Q: What does DFT-r2SCAN give for SnPb2SSe2 (P-3m1, no. 164)?
A: The ρ is 7.196 g/cm^3, the average nearest-neighbor distance is 3.005 angstrom, the lattice parameter along the a axis is 4.284 angstrom, the lattice constant c is 10.50 angstrom and the ⟨d⟩ from the Sn site to its 6 NNs is 3.013 angstrom.

Q: What does DFT-HSE06 give for Ga5Sb3Se3 (Pmm2)?
A: The ρ is 5.063 g/cm^3, the average nearest-neighbor distance is 2.480 angstrom, the lattice parameter along the a axis is 4.170 angstrom, the unit-cell edge length b is 12.45 angstrom, the lattice constant c is 6.009 angstrom and the ⟨d⟩ from the Ga site to its 4 NNs is 2.567 angstrom.

Q: What does DFT-r2SCAN give for W3VC4 (Pmm2, no. 25)?
A: The ρ is 13.32 g/cm^3, the average nearest-neighbor distance is 2.171 angstrom, the lattice parameter along the a axis is 2.895 angstrom, the unit-cell edge length b is 5.591 angstrom, the lattice constant c is 5.012 angstrom and the ⟨d⟩ from the V site to its 6 NNs is 2.167 angstrom.

Q: What does DFT-r2SCAN give for Pb4Ge3Sn (R3m, no. 160)?
A: The ρ is 7.228 g/cm^3, the average nearest-neighbor distance is 2.699 angstrom, the lattice parameter along the a axis is 4.522 angstrom, the lattice constant c is 45.36 angstrom and the ⟨d⟩ from the Pb site to its 4 NNs is 2.866 angstrom.

Task: estimate the DFT-r2SCAN result for Ge4S3Se (I4/mmm, no. 139).
Answer: ρ 4.763 g/cm^3, average nearest-neighbor distance 2.701 angstrom, lattice parameter along the a axis 5.458 angstrom, lattice constant c 10.90 angstrom and ⟨d⟩ from the Ge site to its 6 NNs 2.728 angstrom

Q: What does DFT-r2SCAN give for ScGaCO (R-3m, no. 166)?
A: The ρ is 4.929 g/cm^3, the average nearest-neighbor distance is 2.053 angstrom, the lattice parameter along the a axis is 3.295 angstrom, the lattice constant c is 30.67 angstrom and the ⟨d⟩ from the Ga site to its 4 NNs is 2.015 angstrom.

Q: What does DFT-r2SCAN give for Cr3Si-type Nb3Si (+3% isotropic strain within the (001) plane)?
A: The ρ is 7.393 g/cm^3, the average nearest-neighbor distance is 2.618 angstrom, the shortest bond length from Si to its first coordination sphere is 2.836 angstrom, the maximum first-shell bond length around silicon is 2.923 angstrom and the strain perpendicular to the (001) plane is -1.976 %.
In experiments on unstrained Nb3Si (Ti3P type, P42/n), the density is 7.53 g/cm³.

Q: What does DFT-r2SCAN give for AlB4P5 (R3m, no. 160)?
A: The ρ is 2.821 g/cm^3, the average nearest-neighbor distance is 1.998 angstrom, the lattice parameter along the a axis is 3.318 angstrom, the lattice constant c is 41.70 angstrom and the avg. 1NN shell distance (P site) is 2.038 angstrom.